DFT results

According to r2SCAN+SOC, a lead atom occupying an aluminum lattice site (12-fold site) in Ti₂Co₃Al₃ (space group P4mm) (1 in 12) has a substitution energy of 1.89 eV.

According to r2SCAN+SOC, Lu substituting for La in LaTa2N4 (space group Cmcm) (1 in 6) (remark: doubtful: it includes the strain energy of another functional's geometry) has a substitution energy of -0.31 eV.